According to DFT (r2SCAN), CaSrLi in I4mm has a magnetic moment per atom of 0.00 μ_B/atom.
At the DFT (r2SCAN) level, InCu2Pd2Ho in P-4m2 (remark: 4f moments left out) shows a magnetic moment per atom of 0.00 μ_B/atom.
According to DFT (r2SCAN), Cu2LiO2 in Cmcm has a magnetic moment per atom of 0.00 μ_B/atom.
At the r2SCAN+rVV10 level, Sn2AgCaTe4 in P4/mmm shows a magnetic moment per atom of 0.00 μ_B/atom.
According to r2SCAN+U, barium chromate(V) in C2 has a magnetic moment per atom of 0.15 μ_B/atom.
At the r2SCAN+U+rVV10 level, CsVF4 in P4/mmm shows a magnetic moment per atom of 0.00 μ_B/atom.
According to DFT (r2SCAN), W2TaN2 in P6_3/mmc has a magnetic moment per atom of 0.00 μ_B/atom.
At the DFT (PBE) level, MnK2O2 in Ibam shows a magnetic moment per atom of 0.00 μ_B/atom.
According to rev-vdW-DF2, BiLaNa2S4 in I-4m2 has a magnetic moment per atom of 0.00 μ_B/atom.
According to DFT (r2SCAN), Ga9Os2Ru3Gd2 in I4mm has a magnetic moment per atom of 0.00 μ_B/atom.
According to hybrid DFT (HSE06), LiBC2O6 in C2 has a magnetic moment per atom of 0.00 μ_B/atom.
At the DFT (r2SCAN) level, URhPtSi2 in P4/nmm shows a magnetic moment per atom of 0.00 μ_B/atom.
According to DFT (r2SCAN), Ga8NiZr2 in P4/mmm has a magnetic moment per atom of 0.00 μ_B/atom.
At the r2SCAN+rVV10 level, Au3La3As4 in P-3m1 shows a magnetic moment per atom of 0.00 μ_B/atom.
At the r2SCAN+rVV10 level, CdIBr in P3m1 shows a magnetic moment per atom of 0.00 μ_B/atom.
At the DFT (r2SCAN) level, Ti2GeN in P6_3/mmc shows a magnetic moment per atom of 0.00 μ_B/atom.